Computed values

2H-molybdenum(IV) telluride, scandium incorporated on the molybdenum sublattice; HSE; distance from the Sc atom to its nearest neighbour, Te (charge 0) 2.81 Å; displacement of the Sc atom from the lattice site (charge 0) 0.01 Å; distance from the Sc atom to its nearest neighbour, Te (charge -1) 2.81 Å; displacement of the Sc atom from the lattice site (charge -1) 0.04 Å; distance from the Sc atom to its nearest neighbour, Te (charge -2) 2.81 Å; displacement of the Sc atom from the lattice site (charge -2) 0.05 Å